| Crystal | Symmetry | System | Functional | Calculated largest energy gap near the Fermi level [eV] | Calculated HOMO-LUMO gap [eV] |
|---|---|---|---|---|---|
| PtN2 | Pa-3 | - | DFT-LDA | 1.543 | 1.543 |
| CdSe2Te3Zn4 | Cm | neutral vacant Se site (Vac_{Se}) (next to 2 Cd and 2 Zn), cell size N_atoms = 30 | HSE06 hybrid DFT | 1.897 | 1.897 |